DFT results

Mn2P2PtRu (Pmn21), (1 0 0) slab, 3.6 Å thick film
functional: PBEsol
surface energy: 1.91 J/m^2

hexagonal La2O3, (0001) slab, 18.1 Å thick film
functional: PBE
remark: doubtful: it includes the strain energy of another functional's geometry
surface energy: 0.59 J/m^2

fcc Ir (Fm-3m), (001) surface, 17.3 Å film
functional: WC
remark: doubtful: it includes the strain energy of another functional's geometry
surface energy: 3.30 J/m^2

rutile HfO2, (0 0 1) slab, 8.1 Å thick film
functional: PW91
remark: doubtful: it includes the strain energy of another functional's geometry
surface energy: 2.02 J/m^2

Ru, (10-10) slab, 4.7 Å thick film
functional: EAM (force field)
surface energy: 2.93 J/m^2

MnNb2 (P-3m1), (0001) slab, 11.4 Å thick film
functional: PBE
remark: doubtful
surface energy: 2.23 J/m^2

rock-salt OZn (Fm-3m), (0 0 1) slab, 8.7 Å thick film
functional: PET-OMAD-S (machine-learned potential)
surface energy: 0.69 J/m^2

AsNbPTa (Imm2), (0 1 0) slab, 3.4 Å thick film
functional: PBE
surface energy: 1.79 J/m^2